{"compound": "rhombohedral Hg₂InTaO₆", "space_group": "R-3, rhombohedral", "method": "r²SCAN+rVV10", "volume [Å³ per atom]": 12.7}
{"compound": "tetragonal WOSe₂", "space_group": "P4/mbm, tetragonal", "method": "r²SCAN+rVV10", "formation energy [eV per atom]": -0.91}
{"compound": "monoclinic Zn₃S₂F₂", "space_group": "C2/c, monoclinic", "method": "DFT-HSE06", "calculated band gap [eV]": 3.83}
{"compound": "rhombohedral Na₂ThP₂", "space_group": "R-3m, rhombohedral", "method": "DFT-r2SCAN", "net magnetic moment [μB per atom]": 0.00}
{"compound": "cubic Rh₃In₃Sn₄", "space_group": "Im-3m, cubic", "system": "(110)-oriented surface, another termination", "method": "DFT-r2SCAN", "surface energy [J/m²]": 1.04}
{"compound": "ZnIn2Te2O10", "space_group": "P42/mnm", "method": "DFT-r2SCAN", "calculated band gap [eV]": 1.23}
{"compound": "orthorhombic Nd₃Ag₄Si₄", "space_group": "Immm, orthorhombic", "method": "DFT-r2SCAN", "volume [Å³ per atom]": 20.4}
{"compound": "tetragonal Sr₄NTe₂F", "space_group": "P4mm, tetragonal", "method": "r²SCAN+rVV10", "density [g/cm³]": 4.78, "energy above competing phases [meV/atom]": 74, "cohesive energy [eV/atom]": 4.34}
{"compound": "wurtzite Ge₀.₅Si₀.₅", "space_group": "P6₃mc, hexagonal", "experiment": "Ge0.5Si0.5 (alloy, amorphous): optical gap = 1.43 eV (film, hydrogenated a-Si,Ge:H, about 50 at.% Ge, magnetron sputtered, Tauc plot)", "method": "DFT-r2SCAN", "calculated band gap [eV]": 0.66}
{"compound": "Si: the Si(001) surface with 4 Ge added, structure 270fe0", "method": "DFT-r2SCAN", "energy from the start [eV]": -0.51}
{"compound": "rhombohedral HgCd₂Br₄Cl₂", "space_group": "R-3m, rhombohedral", "method": "r²SCAN+rVV10", "volume [Å³ per atom]": 27.6}
{"compound": "YPd2Sb", "space_group": "Fm-3m", "method": "DFT-PBEsol", "formation energy [eV per atom]": -0.88}
{"compound": "Si–NH–Si dimer with H₃C on the left and OCH₃ on the right at −1% applied strain", "method": "VASP (PBE, half hole)", "O 1s shift [eV]": 0.23, "Si 2p shift of the left atom [eV]": 0.90}
{"compound": "rhombohedral KBiF₆", "space_group": "R-3m, rhombohedral", "method": "DFT-r2SCAN", "formation energy [eV per atom]": -2.38}
{"compound": "triclinic UMoO₆", "space_group": "P-1, triclinic", "method": "DFT-HSE06", "calculated least direct gap [eV]": 3.02}
{"compound": "tetragonal SrYPd₂", "space_group": "P4/mmm, tetragonal", "system": "H interstitial defect", "method": "DFT (LDA)", "binding energy of one added H atom [eV]": 0.67, "volume that one added H atom takes up [Å³]": 1.9, "change of the cell's net moment with one H atom added [μB]": 0.00}